the (010) monoclinic Mg12Cd5Zn12GeSe30 surface (Cm, No. 8) was studied in r2SCAN, where its surface energy equals 0.4 J/m2.

Within r2SCAN, the (11-1) monoclinic Zn20Al19As18P3S20 surface (Cm, No. 8) is found to have a surface energy of 0.7 J/m2.

Within r2SCAN+rVV10, Sr3Pt2 (R-3) is found to have a volume of 29 Å³/atom.

NH4Mo3S6·NH3 (P1) was studied in r2SCAN+rVV10, where its density equals 3.58 g/cm³, its energy above competing phases equals 21 meV/atom and its cohesive energy equals 4.10 eV/atom.

Within r2SCAN, a neutral N vacancy in CuHf2N3 (R-3m) is found to have a change of the net moment by a vacancy of 0.00 μB.

triclinic lithium yttrium tungsten oxide (LiY9W4O24) (P-1, No. 2) was studied in r2SCAN, where its density equals 6.33 g/cm³, its energy above competing phases equals 54 meV/atom and its cohesive energy equals 6.91 eV/atom.

Na3SrTaO5 (P-1) was studied in r2SCAN, where its net magnetic moment equals 0.0 μB/atom.

triclinic Cu5Al25TeS39 (P1, No. 1) was studied in the study of doping limits (r2SCAN+rVV10, against HSE06's band edges), where its n-type doping limit below the conduction-band bottom equals 0.57 eV, its p-type doping limit above the valence-band top equals 0.79 eV and its lower doping limit equals 0.57 eV.

Within PBEsol, at the ground state's structure, tetragonal SrCa2AlO4F (I4/mcm, No. 140) is found to have an estimated depth of Ce³⁺'s 5d level below the conduction band of 1.17 eV.

The (100) surface of rock-salt LiBr (Fm-3m) was studied in r2SCAN+rVV10, where its ionization energy equals 6.9 eV.

Within r2SCAN, hexagonal rubidium magnesium antimonide (RbMgSb) (P63/mmc, No. 194) is found to have a bulk modulus of 22 GPa.

cubic ZrNi4Sn intermetallic (F-43m, No. 216) was studied in r2SCAN, where its spin polarisation of the current, negative for the minority spin equals -7 %, its lowest plasma frequency of any direction equals 2.77 eV, its highest plasma frequency of any direction equals 2.77 eV, its resistivity times mean free path equals 15.4 10⁻¹⁶ Ω m², its resistivity times mean free path, along the best axis equals 15.4 10⁻¹⁶ Ω m² and its resistivity times mean free path, along the worst axis equals 15.4 10⁻¹⁶ Ω m².